DFT results

compound; space group; system; functional; remark; result
clean GaAs(001)-c(4×4)β surface; -; reaction GeH4(g) → GeH3* + H* (dissociative adsorption) at the two atoms of one dimer (bare As and bare As), dimer located midway along its block, lateral cell area 1.28 nm²; HSE06-D3(BJ)//r²SCAN+rVV10; not checked against measurements; adsorption energy of the reactant before it reacts (negative values mean binding) -0.38 eV
elementary step Si2H6(ads) → SiH3SiH2(ads) + H(ads) on CO-precovered (5.7 nm⁻²) δ-Ni2Si(100) with Ni termination, indexed in the b < a < c setting; -; 1.05 nm² surface supercell; harmonic transition-state theory on RPBE//rev-vdW-DF2; "an adsorbate has partly split; it may split as it lands"; "log₁₀ of the forward rate constant kf (s⁻¹) at 200 °C 12.0; log₁₀ of the forward rate constant kf (s⁻¹) at 300 °C 12.2; log₁₀ of the forward rate constant kf (s⁻¹) at 400 °C 12.4"
SiH4 on Ni/Si-terminated NiSi(111) + 1.9 dmap/nm² precoverage; -; 1.54 nm² cell, dmap: 1-dimethylamino-2-propoxide; rev-vdW-DF2; "this method missed its lab check on clean surfaces; an adsorbed state may be short-lived; the layer has a lower arrangement that the search missed; the clean surface's cell may differ in width; it binds differently on the clean surface"; ΔΔE_ads vs. clean surface (positive = weaker binding) -0.14 eV
zinc-blende ZnSe; F-43m; substitutional gold on the zinc site (Au_Zn), charge-state-specific ground-state geometry; DD-r²SCAN; not checked against measurements; "(1+/0) charge transition level above the VBM 0.26 eV; pressure coefficient of ε(+1/0) − EV -13 meV/GPa; ∂(E_CBM − ε(+1/0))/∂P 83 meV/GPa"
bare Co(0001) surface; -; "reaction Me* + H* → CH4 (ligand's removal by adsorbed hydrogen; following CH4 → Me* + H*), surface cell area 0.84 nm²"; rev-vdW-DF2//r²SCAN+rVV10; "not checked against measurements; a higher saddle may lie on the way"; "activation barrier 1.08 eV; reverse barrier height with respect to the products in their adsorbed state 1.01 eV"
a-In-Zn-O (cation ratio In:Zn = 2:1); -; "O atom (bonded to 4 In; 2.87 Å from the defect) at an O vacancy holding two H (charge +2; as one H on metal and a hydroxyl; the missing O was bonded to 1 In and 2 Zn; nearest metals Zn at 1.7 Å, In at 2.1 Å, Zn at 2.5 Å, In at 3.4 Å and In at 3.5 Å)"; HSE06 on r²SCAN geometries; "such values missed their lab check; a learned potential made the glass"; nuclear quadrupole coupling constant C_Q of ¹⁷O 1.81 MHz
magnesium aluminate (MgAl2O4); Fd-3m; spinel structure, sheared along [-1-12] on (111), with the other stress components free to relax; r²SCAN; -; "separation of the aluminum–oxygen neighbours most extended by the load when sheared to 0% strain 1.916 Å; separation of the aluminum–oxygen neighbours most extended by the load when sheared to 1.4% strain 1.925 Å; separation of the aluminum–oxygen neighbours most extended by the load when sheared to 3.5% strain 1.938 Å; separation of the aluminum–oxygen neighbours most extended by the load when sheared to 7% strain 1.965 Å; separation of the aluminum–oxygen neighbours most extended by the load when sheared to 10.5% strain 1.996 Å; separation of the aluminum–oxygen neighbours most extended by the load when sheared to 14% strain 2.034 Å"
surface reaction NH3_ads → NH2_ads + H_ads on Ru(0001) with 11.8 × 10¹⁴ cm⁻² of preadsorbed F; -; 1.02 nm² surface supercell; RPBE//rev-vdW-DF2; the barrier may be too high, as the path starts above the reactants' lowest state; "activation energy (Ea) relative to the adsorbed reactant state 2.75 eV; Ea of the reverse step, with the products adsorbed apart as the reference 0.88 eV; TS energy vs. gas-phase reactant 1.32 eV; change in apparent activation energy relative to the clean surface, both measured from the gas phase 0.60 eV"
diamond cubic Si; Fd-3m; Ga on Si's site next to interstitial Cr, charge +1, spin 2, about Cs symmetry, nucleus: Cr with 1 Ga at 2.46 Å and 9 Si at 2.52 to 2.82 Å, part of the defect and with the most spin; DD-PBE0 on HSE06 geometries; -; ∫(ρ↑ − ρ↓) dV over the atom's Voronoi cell 3.423 electrons
a-Ga-Zn-O (cation ratio Ga:Zn = 1:1); -; "O atom (neighbours Zn at 1.95 Å (which has 4 O), Ga at 1.97 Å (4 O), Zn at 2.00 Å (4 O), Ga at 2.01 Å (4 O); 2.06 Å from the defect) at an O vacancy (charge +2; the missing O was bonded to 1 Ga and 2 Zn; nearest metals Ga at 1.8 Å, Zn at 2.1 Å, Zn at 2.2 Å, Ga at 3.2 Å and Zn at 3.5 Å), broadening of 1 eV, energy axis shifted so the ZnO peak matches experiment"; r²SCAN with a full core hole; "not checked against measurements; a learned potential made the glass"; "O K-edge XAS peak cross-section (1st of 2 peaks) 1.58 Mb; oxygen K-edge photoabsorption cross section at peak 2 of 2 1.25 Mb"
aqueous cleavage of the Si-H bond of Si(OH)3-H by HF with H3O⁺; -; 1 M pre-complexed etchant, +3 explicit H2O, associative route; B3LYP-D4/C-PCM; this method missed its lab check; Gibbs free energy at 25 °C of the upper point relative to the lower point (points taken from the ωB97M-V barrier) 83.7 kJ mol⁻¹
a-In-Zn-O (cation ratio In:Zn = 1:3); -; "Zn atom (bonded to 4 O; 3.11 Å from the defect) at interstitial H (charge -1; as H on metal; nearest metals Zn at 1.5 Å, Zn at 1.8 Å, Zn at 2.1 Å, Zn at 2.7 Å and Zn at 3.1 Å)"; r²SCAN; "not checked against measurements; a learned potential made the glass; usually not the lowest form at this charge; without the cell's charged background, about 0.2 eV higher per unit of positive charge; with the core hole its sign may differ"; "initial-state chemical shift of the Zn 1s binding energy from its mean in the defect-free film -0.03 eV; initial-state chemical shift of the Zn 1s XPS binding energy from the same atom's defect-free value 0.00 eV"
an N vacancy near the interface of Si3N4 on Si(111); -; 1.2 Å into the amorphous Si3N4 from interface 1, at a site bonded to 3 Si; HSE; "one site in one model; the defect moves or rebonds away from this site; this method missed its lab check"; "Fermi energy relative to the Si VBM at which charge states +1 and -1 are equally stable 0.89 eV; (+1/-1) charge transition level below the CBM of Si 0.23 eV; (+1/-1) charge transition level above the a-Si3N4 VBM 2.38 eV; conduction band minimum of amorphous Si3N4 minus the (+1/-1) charge transition level 2.07 eV"
hydroxylated wurtzite ZnO(0001), with 5.6 bridging OH per nm²; -; "band of the bend of OH bonded to three Zn (mixed with the bend of OH bonded to Mo and Zn; Mo-O stretch of OH bonded to Mo and Zn; the lower in wavenumber of 2 such; one mode per cell) at the reacting site after the step O-H* + MoO2Cl2 → O-MoO2Cl* + HCl, 1.1 nm² cell"; GGA-PBEsol; "not checked against measurements; the slab has an unscreened polarization field; the product may have lower forms"; infrared band strength per cell for out-of-plane polarisation 1.5 km/mol
AlSb; F-43m; Cl on Sb's site, neutral, Cl relaxed off the site, like an interstitial beside a vacancy, 1e20 defects/cm³; r²SCAN + T-matrix and Boltzmann transport; this method missed its lab check; "⟨τph-def⁻¹⟩ at 0.5 THz (IFC perturbation only) 0.35 ns⁻¹; ⟨τph-def⁻¹⟩ at 1 THz (IFC perturbation only) 27 ns⁻¹; ⟨τph-def⁻¹⟩ at 1.5 THz (IFC perturbation only) 86 ns⁻¹; ⟨τph-def⁻¹⟩ at 2 THz (IFC perturbation only) 71 ns⁻¹; ⟨τph-def⁻¹⟩ at 3 THz (IFC perturbation only) 73 ns⁻¹"
a-In-Ga-O (cation ratio In:Ga = 1:2); -; O atom (of those within 4 Å) whose 1s level changes most at an O vacancy holding one H (charge +1); r²SCAN ΔSCF; "not checked against measurements; a learned potential made the glass; without the cell's charged background, about 0.2 eV higher per unit of positive charge; some sites aren't minima in HSE06; some sites include a lasting rearrangement of the glass"; average O 1s BE shift for the 11 sites with 1 In and 2 Ga nearest neighbors (vs. the O mean in the defect-free film) 0.23 eV